Computed values

When a (110)-oriented AgBiO2 surface [Pmc21, orthorhombic] (3.5 Å thick layer) is calculated with GGA-PBE, the electron affinity (EA) is 2.1 eV. We ran GGA-PBE on a (11-20)-oriented surface of lithium niobite (LiNbO2) (7.3 Å thick layer) and found that its electron affinity (EA) is 2.7 eV. When a (100)-oriented BaLi2GeS4 surface [I-42m, tetragonal] (13.4 Å thick layer) is calculated with GGA-PBE, the electron affinity (EA) is 3.9 eV. When a (11-20)-oriented ordered PbS0.5Se0.5 surface [R-3m, rhombohedral] (8.6 Å thick layer) is calculated with HSE, the electron affinity (EA) is 3.2 eV. We ran GGA-PBEsol on a (11-20)-oriented BaS surface [P63/mmc, hexagonal] (6.6 Å thick layer) and found that its electron affinity (EA) is 2.4 eV. When BaS (cubic, Fm-3m) is measured, the electron affinity is 0.84 eV (800 K). We ran r²SCAN on a (001) film of Cu2S (about 8 Å thick, with Ag for the outermost Cu) and found that its electron affinity (EA) is 3.0 eV. We ran r²SCAN on a nanosheet of GeBiGaSe4 and found that its electron affinity (EA) is 4.8 eV. When a (100)-oriented HfMoO5 surface [Pmn21, orthorhombic] (9.6 Å thick layer) is calculated with GGA-PBE, the electron affinity (EA) is 5.4 eV. When a (100)-oriented tetragonal ZrO2 surface (3.6 Å thick layer) is calculated with revPBE, the electron affinity (EA) is 2.5 eV. Experimentally, ZrO2 (phase not stated) has an electron affinity of 2.5 eV. When a nanosheet of BN [P-6m2, hexagonal] (4L) is calculated with DFT-LDA (remark: doubtful), the electron affinity (EA) is 2.0 eV. Experiment gives BN (cubic, F-43m) an electron affinity of -0.3 eV. We ran WC on a (11-20)-oriented ordered Mg0.25Hg0.25Zn0.5O surface [P3m1, trigonal] (6.7 Å thick layer) and found that its electron affinity (EA) is 4.3 eV. We ran r2SCAN+D3(BJ) on the (110) surface of zinc-blende BP [F-43m] (16.0 Å film) and found that its electron affinity (EA) is 5.1 eV. We ran PBE+D3(BJ) on a sheet of Re3S4Cl [P-1] (1 layer) and found that its electron affinity (EA) is 5.3 eV. When the (110) surface of 3C-SiC [F-43m] (7.8 Å film, hydrogen-capped) is calculated with GGA-PBE, the electron affinity (EA) is 3.0 eV. We ran GGA-PBEsol on a (100)-oriented ordered GaSe0.5S0.5 surface [Pmn21, orthorhombic] (5.6 Å thick layer) and found that its electron affinity (EA) is 5.1 eV. When a sheet of PbSnO2 [P4mm] (2 layers) is calculated with r²SCAN (remark: doubtful), the electron affinity (EA) is 4.4 eV.